Computed values

Task: estimate the HISS result for an interstitial B atom (B_i) in monoclinic HfO2 in P21/c, no. 14 (net spin 1 μB at charge -2 and 0 μB at charge -3, in a metastable form at charge -3) (remark: one charge is never the lowest (negative U); this method missed its lab check).
Answer: triple acceptor level (2−/3−) above Ev 5.54 eV and triple acceptor level (2−/3−) below Ec 1.03 eV

Task: estimate the RPBE result for diffusion of the Ti_Mo-Va_Mo complex in bcc Mo (path: the lowest for long-range travel) (remark: a rival form or path lies close; the same calculation in PBEsol missed its lab check).
Answer: lowest eigenvalue of the saddle-point elastic dipole tensor relative to the orientation-averaged ground state (positive for lattice expansion) -3.5 eV, middle eigenvalue of ΔP = P_saddle − ⟨P_ground state⟩, with ⟨ ⟩ the average over orientations (positive for lattice expansion) 3.1 eV and largest principal value of the saddle-point elastic dipole tensor relative to the orientationally averaged ground-state dipole tensor (positive for lattice expansion) 3.2 eV

Q: What does transition-state theory on optB88-vdW//r²SCAN+rVV10 give for the reaction Mo(C6H6)2 → Mo(C6H6)* + C6H6 at a full inhibitor layer of acetic acid (bound by AcOH + NH2* → C2H3O2* + NH3; 4.3 per nm²) on a-Si3N4 surface bearing 4.3 NH2 groups and 4.3 NH groups per nm² (1.16 nm² cell, gas at 10 Pa) (remark: not checked against measurements; a structure isn't fully relaxed; from a constrained structure, not a true saddle; its edge-sharing tetrahedra may be unusually reactive; one patch of a glass that a learned potential made; the slab has a lower form; the true top may be higher; with estimated vibrations)?
A: The log10 of the reaction probability per impingement at T = 250 °C is -11.4.

Q: What does B3LYP-D4/C-PCM give for the second transition state in the aqueous cleavage of the Ge-O bond of Ge(OH)3-OH by HF with H3O⁺ (3 further explicit waters, etchant at 1 mol/L, its parts already together, associative path; at this point: H transfer)?
A: The interatomic distance r(Ge-O) for the bond to the departing group is 1.826 Å and the imaginary frequency magnitude is 519 cm⁻¹.

Q: What does r²SCAN+rVV10//rev-vdW-DF2 give for Al(iPr-amd) adsorbed on Al-terminated θ-CuAl2(001) (iPr-amd: N,N'-diisopropylacetamidinate) (remark: the same calculation in rev-vdW-DF2 missed its lab check)?
A: The formation energy w.r.t. Al(s) + CH4(g) + NH3(g) + H2(g) is 6.02 eV.

Q: What does PBEsol ΔSCF on HSE06 geometries give for an Al atom (bonded to 4 O at 1.69 to 1.90 Å; 6.0 Å into the amorphous Al2O3 from the interface) in a stack of Al2O3 on (110) In0.5Ga0.5As (remark: atoms' shifts narrowly missed their lab check; one small model of the interface; the alloy is an ordered stand-in; the frozen core made Al's shifts 12% off in test molecules)?
A: The core-level shift (CLS) of Al 2p from its mean binding energy at interior sites of the amorphous Al2O3 is -0.39 eV, the ΔEB(Al 2p, initial state) relative to the amorphous Al2O3 interior mean is -0.48 eV and the final-state term of ΔEB(Al 2p) relative to the mean line inside the a-Al2O3 is 0.09 eV.

Task: estimate the LC-ωPBE-D3(BJ)/SMD//B3LYP-D4 result for the cleavage of the Y–O bond by H2O2 (O–O bond retained) in water for the Y(OH)2(H2O)-OY(OH)2(H2O) cluster model of Y2O3 (3 further explicit waters, etchant at 1 mol/L, a path on which the metal first binds the new group) (remark: this method missed its lab check; includes the metal's uptake of water; the metal may hold too few waters; forms with a further bridge, which can be much lower, were left out).
Answer: ΔG of the reactant complex vs. separated reactants (25 °C) -45.4 kJ mol⁻¹, G(TS1) − G(separated reactants) for Y–O formation at 25 °C -34.8 kJ mol⁻¹, Gibbs free energy of the first intermediate (bond intact, new non-water ligand on the metal) relative to the separated reactants at 25 °C -36.2 kJ mol⁻¹, TS2 free energy vs. free reactants (2 H transfers, 25 °C) -26.2 kJ mol⁻¹, free energy of intermediate 2, with the bond unbroken and a new non-aqua ligand on the metal centre, relative to the isolated reactants at 25 °C -68.8 kJ mol⁻¹ and Gibbs free energy change from the isolated reactants to transition state 3 (yttrium–oxygen bond scission) at 25 °C -19.2 kJ mol⁻¹

Task: estimate the HSE06 ΔSCF on r²SCAN+rVV10 geometries result for an O atom (bonded to H and C, and to Mg of the surface; donating an H bond to O) of intact adsorbed acetylacetone (enol) on pristine MgO (100) facet (coverage 0.71 per nm²) (remark: at best metastable, as a reacted form is lower; less sure, as electrons probably drifted into a level that the hole pulls down).
Answer: O 1s core ionization energy (relative to the vacuum level of the surface with no adsorbate, calibrated using one experimental peak) 538.59 eV and O 1s relative binding energy (substrate line set to zero) 4.90 eV